Simulation summary

r2SCAN+U+rVV10 shifted to the HSE06 gap predicts that orthorhombic CoHPO<sub>3</sub>·H<sub>2</sub>O (Pca2<sub>1</sub>, no. 29) has a refractive index for 589 nm light polarised parallel to the a-axis of 1.67, a n<sub>b</sub>(589 nm) of 1.65 and a n (E ∥ c, λ = 589 nm) of 1.66.
r2SCAN+U shifted to the HSE06 gap gives BiCr(PO4)2 (P-3m1) an ordinary index n<sub>o</sub> at 589 nm (E ⊥ c) of 1.91 and a n (E ∥ c, λ = 589 nm) of 1.96.